When the neutral carbon self-interstitial (C_i) in Sn3Ge8C in Pm (24-atom supercell) is calculated with LDA, the DOS within ~0.4 eV of E_F is 0.197 states/eV per atom.
We ran GFN1-xTB (tight binding) on NbW3S7Se in P3m1 and found that its DOS within ~0.4 eV of E_F is 0.260 states/eV per atom.
When Hf3Ge2 in P4/mbm is calculated with r2SCAN, the DOS within ~0.4 eV of E_F is 0.582 states/eV per atom.
We ran PBE on a chromium substitutional (CrW) in tungsten (substitution level 1/32) and found that its DOS within ~0.4 eV of E_F is 0.489 states/eV per atom.
When WMo3N4 in P-3m1 is calculated with PBEsol, the DOS within ~0.4 eV of E_F is 0.391 states/eV per atom.
When As substituting for Si (site 1 of 5) in Co2Ni2Si7Ge in Fmm2 (1 in 14) is calculated with r2SCAN, the DOS within ~0.4 eV of E_F is 0.189 states/eV per atom.
We ran PBE on a neutral iron-on-platinum antisite defect (FePt) (next to 4 Fe, 4 Pt and 4 Sc) in ScTaFe3Pt3 in P-4m2 (-1% biaxial strain in the (001) plane, 32-atom supercell) and found that its DOS within ~0.4 eV of E_F is 0.740 states/eV per atom, its spin polarisation in the vicinity of the Fermi level is -76.51 %, its net spin magnetic moment per cell is 24.64 μ_B and its largest on-site spin moment is 2.274 μ_B.
When Pa3Sb4 in I-43d is calculated with r2SCAN, the DOS within ~0.4 eV of E_F is 2.264 states/eV per atom.
When the neutral hafnium self-interstitial (Hf_i) in hafnium digermanide in Cmcm (30-atom supercell) is calculated with optB88-vdW, the DOS within ~0.4 eV of E_F is 0.328 states/eV per atom.
When Ti3TaAl8 in Cm is calculated with r2SCAN, the DOS within ~0.4 eV of E_F is 0.393 states/eV per atom.
When a carbon atom occupying a boron lattice site (CB) in lanthanum hexaboride in Pm-3m (substitution level 1/24) is calculated with PBE+D4, the DOS within ~0.4 eV of E_F is 0.138 states/eV per atom.
We ran MS2 on Li2PtOsO6 in R-3 and found that its DOS within ~0.4 eV of E_F is 0.424 states/eV per atom.
We ran LDA on Ti3NiSi4 in Pm (remark: doubtful: the average over energy may be far from the value at the Fermi level itself, and can even change the other way) and found that its DOS within ~0.4 eV of E_F is 0.528 states/eV per atom.
When hexagonal Sc3In in P63/mmc is calculated with PBE (remark: doubtful), the DOS within ~0.4 eV of E_F is 1.402 states/eV per atom.
We ran PBE on TiCoPd3Si10 in Cm (remark: doubtful: the average over energy may be far from the value at the Fermi level itself, and can even change the other way) and found that its DOS within ~0.4 eV of E_F is 0.423 states/eV per atom.
When a neutral N interstitial in Au in Fm-3m (27-atom cell) is calculated with PBEsol, the DOS within ~0.4 eV of E_F is 0.320 states/eV per atom.